amorphous oxide with a metal composition of In:Ga:Zn = 1:1:4, Zn atom (bonded to 4 O; 3.87 Å from the defect) at an O vacancy holding two H (charge 0; as two H on metals; the missing O was bonded to 4 Zn; nearest metals Zn at 1.9 Å, Zn at 2.0 Å, Zn at 2.1 Å, Zn at 2.1 Å and Zn at 3.7 Å) | HSE06 on r2SCAN geometries (remark: such values missed their lab check; a learned potential made the glass; includes a lasting rearrangement of the glass) | electric quadrupole interaction constant C_Q(⁶⁷Zn) 34.9 MHz
amorphous InGaZnO4, Zn atom (bonded to 4 O; 2.58 Å from the defect) at interstitial H (charge +1; as a hydroxyl; nearest metals Ga at 2.3 Å, Ga at 2.4 Å, Zn at 2.6 Å, Zn at 2.6 Å and Ga at 2.9 Å) | HSE06 on r2SCAN geometries (remark: such values missed their lab check; a learned potential made the glass; the sign means little, as η is near 1) | electric quadrupole interaction constant C_Q(⁶⁷Zn) 19.4 MHz
indium zinc oxide (amorphous, 1 In per 5 Zn), Zn atom (bonded to 4 O at 1.88 to 2.12 Å), undefected host, quenched structure no. 1 | r2SCAN with semicore states (remark: such values missed their lab check; a learned potential made the glass) | electric quadrupole interaction constant C_Q(⁶⁷Zn) 31.4 MHz
amorphous In-Ga-Zn oxide (In:Ga:Zn = 1:1:2), Zn atom (bonded to 4 O; 3.62 Å from the defect) at an O vacancy holding one H (charge +1; as H on metal; the missing O was bonded to 2 In and 2 Zn; nearest metals Zn at 1.8 Å, In at 2.1 Å, In at 2.3 Å, Zn at 2.5 Å and In at 3.1 Å) | HSE06 on r2SCAN geometries (remark: such values missed their lab check; a learned potential made the glass) | electric quadrupole interaction constant C_Q(⁶⁷Zn) 25.4 MHz
amorphous Ga-Zn oxide (Ga:Zn = 1:2), Zn atom (bonded to 4 O; 2.52 Å from the defect) at an O vacancy holding one H (charge +1; as H on metal; the missing O was bonded to 4 Zn; nearest metals Zn at 1.8 Å, Zn at 2.0 Å, Zn at 2.5 Å, Zn at 3.0 Å and Ga at 3.0 Å) | DFT (r2SCAN) (remark: such values missed their lab check; a learned potential made the glass) | electric quadrupole interaction constant C_Q(⁶⁷Zn) 32.4 MHz | asymmetry η_Q of the quadrupole coupling tensor 0.40
amorphous oxide with a metal composition of In:Ga:Zn = 1:3:6, Zn atom (bonded to 4 O; to 5 O without the defect; 2.01 Å from the defect) at an O vacancy (charge 0; the missing O was bonded to 1 Ga and 3 Zn; nearest metals Zn at 1.5 Å, Ga at 1.5 Å, Zn at 2.0 Å, Zn at 2.3 Å and Zn at 3.4 Å) | HSE06 on r2SCAN geometries (remark: such values missed their lab check; a learned potential made the glass) | electric quadrupole interaction constant C_Q(⁶⁷Zn) 31.8 MHz
amorphous oxide with a metal composition of In:Ga:Zn = 2:1:1, Zn atom (bonded to 4 O at 1.91 to 2.08 Å), undefected host, quenched structure no. 1 | DFT (r2SCAN) (remark: such values missed their lab check; a learned potential made the glass; the sign means little, as η is near 1) | electric quadrupole interaction constant C_Q(⁶⁷Zn) -21.6 MHz | asymmetry η_Q of the quadrupole coupling tensor 0.93
amorphous oxide with a metal composition of In:Ga:Zn = 3:1:2, Zn atom (bonded to 4 O at 1.87 to 2.02 Å), undefected host, quenched structure no. 2 | r2SCAN with semicore states (remark: such values missed their lab check; a learned potential made the glass) | electric quadrupole interaction constant C_Q(⁶⁷Zn) -30.5 MHz
amorphous oxide with a metal composition of In:Ga:Zn = 2:1:2, Zn atom (bonded to 4 O; 3.90 Å from the defect) at interstitial H (charge -1; as H on metal; nearest metals Zn at 1.8 Å, In at 1.8 Å, Zn at 3.0 Å, Ga at 3.0 Å and In at 3.0 Å) | LAK on r2SCAN geometries (remark: such values missed their lab check; a learned potential made the glass; usually not the lowest form at this charge; includes a lasting rearrangement of the glass; the sign means little, as η is near 1) | electric quadrupole interaction constant C_Q(⁶⁷Zn) -16.9 MHz
indium zinc oxide (amorphous, 1 In per 3 Zn), Zn atom (bonded to 5 O; to 4 O without the defect; 2.45 Å from the defect) at interstitial H (charge -1; as a hydroxyl; nearest metals Zn at 2.3 Å, Zn at 2.4 Å, In at 2.7 Å, Zn at 2.7 Å and Zn at 2.8 Å) | DFT (r2SCAN) (remark: such values missed their lab check; a learned potential made the glass; it may ionize in a larger cell; metals trap two of the electrons, and in HSE06 such forms are almost never as stable as charge +1; the sign means little, as η is near 1) | electric quadrupole interaction constant C_Q(⁶⁷Zn) 15.0 MHz | asymmetry η_Q of the quadrupole coupling tensor 0.97
amorphous oxide with a metal composition of In:Ga:Zn = 5:1:3, Zn atom (bonded to 4 O; 2.78 Å from the defect) at an O vacancy holding one H (charge -1; as H on metal; the missing O was bonded to 1 Ga and 2 Zn; nearest metals In at 1.6 Å, In at 1.8 Å, Zn at 1.9 Å, Zn at 3.5 Å and In at 3.6 Å) | DFT (r2SCAN) (remark: such values missed their lab check; a learned potential made the glass; it may ionize in a larger cell; metals trap two of the electrons, and in HSE06 such forms are almost never as stable as charge +1) | electric quadrupole interaction constant C_Q(⁶⁷Zn) 25.6 MHz | asymmetry η_Q of the quadrupole coupling tensor 0.46
indium zinc oxide (amorphous, 1 In per 1 Zn), Zn atom (neighbours O at 1.97, 2.00 and 2.07 Å; H at 1.65 Å; nearest metal Zn at 2.67 Å; 1.65 Å from the defect) at interstitial H (charge -1; as H on metal; nearest metals Zn at 1.6 Å, In at 1.9 Å, Zn at 2.4 Å, Zn at 2.7 Å and In at 2.8 Å) | DFT (r2SCAN) (remark: such values missed their lab check; a learned potential made the glass; usually not the lowest form at this charge) | electric quadrupole interaction constant C_Q(⁶⁷Zn) 34.5 MHz | asymmetry η_Q of the quadrupole coupling tensor 0.36
amorphous oxide with a metal composition of In:Ga:Zn = 2:1:3, Zn atom (bonded to 4 O at 1.97 to 2.02 Å), undefected host, quenched structure no. 1 | LAK on r2SCAN geometries (remark: such values missed their lab check; a learned potential made the glass) | electric quadrupole interaction constant C_Q(⁶⁷Zn) 21.6 MHz
amorphous oxide with a metal composition of In:Ga:Zn = 1:3:2, Zn atom (bonded to 4 O at 1.94 to 2.05 Å), undefected host, quenched structure no. 3 | r2SCAN with semicore states (remark: such values missed their lab check; a learned potential made the glass) | electric quadrupole interaction constant C_Q(⁶⁷Zn) 14.5 MHz
amorphous In-Ga-Zn oxide (In:Ga:Zn = 3:2:1), Zn atom (bonded to 4 O; 3.99 Å from the defect) at interstitial H (charge -1; as a hydroxyl; nearest metals Ga at 2.4 Å, In at 2.8 Å, In at 2.9 Å, In at 3.1 Å and Ga at 3.1 Å) | LAK on r2SCAN geometries (remark: such values missed their lab check; a learned potential made the glass; metals trap two of the electrons, and in HSE06 such forms are almost never as stable as charge +1; includes a lasting rearrangement of the glass) | electric quadrupole interaction constant C_Q(⁶⁷Zn) 25.9 MHz
gallium zinc oxide (amorphous, 2 Ga per 1 Zn), Zn atom (bonded to 4 O; to 5 O without the defect; 2.58 Å from the defect) at an O vacancy holding one H (charge +1; as H on metal; the missing O was bonded to 2 Ga and 2 Zn; nearest metals Ga at 1.8 Å, Zn at 2.1 Å, Ga at 2.4 Å, Zn at 2.6 Å and Ga at 3.4 Å) | DFT (r2SCAN) (remark: such values missed their lab check; a learned potential made the glass) | electric quadrupole interaction constant C_Q(⁶⁷Zn) -29.4 MHz | asymmetry η_Q of the quadrupole coupling tensor 0.68
amorphous In-Ga-Zn oxide (In:Ga:Zn = 3:1:1), Zn atom (bonded to 4 O; 3.60 Å from the defect) at an O vacancy holding one H (charge +1; as H on metal; the missing O was bonded to 3 In and 1 Ga; nearest metals Ga at 1.7 Å, In at 2.3 Å, In at 2.6 Å, In at 2.7 Å and In at 3.3 Å) | LAK on r2SCAN geometries (remark: such values missed their lab check; a learned potential made the glass) | electric quadrupole interaction constant C_Q(⁶⁷Zn) 33.1 MHz
amorphous oxide with a metal composition of In:Ga:Zn = 1:2:1, Zn atom (bonded to 4 O; 3.18 Å from the defect) at an O vacancy (charge +2; the missing O was bonded to 1 In and 2 Ga; nearest metals In at 1.8 Å, Ga at 2.1 Å, Ga at 2.9 Å, Zn at 3.2 Å and Ga at 3.3 Å) | LAK on r2SCAN geometries (remark: such values missed their lab check; a learned potential made the glass) | electric quadrupole interaction constant C_Q(⁶⁷Zn) -15.7 MHz
amorphous In-Ga-Zn oxide (In:Ga:Zn = 4:1:1), Zn atom (bonded to 4 O; 3.74 Å from the defect) at an O vacancy holding two H (charge +2; as one H on metal and a hydroxyl; the missing O was bonded to 3 In and 1 Ga; nearest metals In at 2.2 Å, In at 2.2 Å, In at 2.3 Å, Ga at 2.4 Å and In at 3.1 Å) | DFT (r2SCAN) (remark: such values missed their lab check; a learned potential made the glass) | electric quadrupole interaction constant C_Q(⁶⁷Zn) 21.4 MHz | asymmetry η_Q of the quadrupole coupling tensor 0.79
amorphous oxide with a metal composition of In:Ga:Zn = 5:1:6, Zn atom (bonded to 4 O; 3.46 Å from the defect) at an O vacancy (charge +2; the missing O was bonded to 2 In and 1 Zn; nearest metals Zn at 2.1 Å, In at 2.4 Å, In at 2.4 Å, Zn at 3.0 Å and In at 3.3 Å) | LAK on r2SCAN geometries (remark: such values missed their lab check; a learned potential made the glass; includes a lasting rearrangement of the glass) | electric quadrupole interaction constant C_Q(⁶⁷Zn) 18.4 MHz
gallium zinc oxide (amorphous, 1 Ga per 5 Zn), Zn atom (bonded to 4 O; 3.02 Å from the defect) at interstitial H (charge -1; as H on metal; nearest metals Zn at 1.7 Å, Zn at 2.0 Å, Zn at 2.2 Å, Zn at 3.0 Å and Ga at 3.2 Å) | DFT (r2SCAN) (remark: such values missed their lab check; a learned potential made the glass; usually not the lowest form at this charge) | electric quadrupole interaction constant C_Q(⁶⁷Zn) 22.7 MHz | asymmetry η_Q of the quadrupole coupling tensor 0.35
indium zinc oxide (amorphous, 5 In per 1 Zn), Zn atom (bonded to 5 O; 3.44 Å from the defect) at interstitial H (charge -1; as a hydroxyl; nearest metals Zn at 2.1 Å, In at 2.5 Å, In at 2.5 Å, In at 2.6 Å and In at 3.2 Å) | LAK on r2SCAN geometries (remark: such values missed their lab check; a learned potential made the glass; it may ionize in a larger cell; metals trap two of the electrons, and in HSE06 such forms are almost never as stable as charge +1) | electric quadrupole interaction constant C_Q(⁶⁷Zn) -19.7 MHz
amorphous oxide with a metal composition of In:Ga:Zn = 4:2:3, Zn atom (bonded to 5 O; 3.16 Å from the defect) at an O vacancy (charge +2; the missing O was bonded to 2 In, 1 Ga and 1 Zn; nearest metals Ga at 2.0 Å, In at 2.1 Å, In at 2.5 Å, Zn at 2.6 Å and Zn at 3.2 Å) | HSE06 on r2SCAN geometries (remark: such values missed their lab check; a learned potential made the glass) | electric quadrupole interaction constant C_Q(⁶⁷Zn) -14.7 MHz
amorphous oxide with a metal composition of In:Ga:Zn = 1:4:1, Zn atom (bonded to 4 O at 1.86 to 2.01 Å), undefected host, quenched structure no. 1 | HSE06 on r2SCAN geometries (remark: such values missed their lab check; a learned potential made the glass) | electric quadrupole interaction constant C_Q(⁶⁷Zn) -23.8 MHz